Calculated properties

Ni2FeO2(BO3) in Pbam by r2SCAN+U => shear modulus 83 GPa, Young's modulus (Y) 218 GPa
Sc5SbSe4 in Immm by PBEsol => shear modulus 43 GPa, Young's modulus (Y) 111 GPa
1T-hafnium disulfide in P-3m1 by r2SCAN+rVV10 => shear modulus 27 GPa, Young's modulus (Y) 66 GPa
Cr8Tc in R-3 by r2SCAN => shear modulus 121 GPa, Young's modulus (Y) 279 GPa